Computed values

Within r2SCAN+rVV10+SOC, PbBr3 in C2/m is found to have a calculated VBM–CBM gap of 2.05 eV. Ga7P2As2Sb3 in I-4m2, tetragonal was studied in HSE (remark: doubtful: it includes the strain energy of another functional's geometry), where its ΔEf equals -0.33 eV per atom. Within r2SCAN+rVV10, SnSeTe in P63mc (on the lattice of TiSeTe) (remark: without LO-TO splitting) is found to have a highest-frequency Γ mode without LO–TO splitting of 243 cm⁻¹. Ni2Si3 in P63/mmc was studied in HSE, where its softest optical mode frequency at q = 0 (negative if unstable) equals 100.4 cm⁻¹. Within rVV10, BiN2F5 in Immm, orthorhombic is found to have an average volume per atom of 17.7 Å^3/atom. SrPdSb in P-6m2 was studied in LDA, where its ΔEf equals -0.93 eV per atom. CaSrMgMoO6 in F-43m, cubic was studied in LDA (remark: without LO-TO splitting), where its highest-frequency Γ mode without LO–TO splitting equals 884 cm⁻¹. Fe5MoGe2 in P-4m2, tetragonal was studied in r²SCAN, where its electronic DOS in a window of about ±0.4 eV centered on the Fermi energy equals 0.605 states/eV per atom, its DOS spin polarization near EF equals 0.78 %, its maximum zone-centre phonon frequency ω_max of the modelled cell equals 318.7 cm⁻¹ and its highest spin magnetic moment among all atomic sites equals 2.832 Bohr magnetons.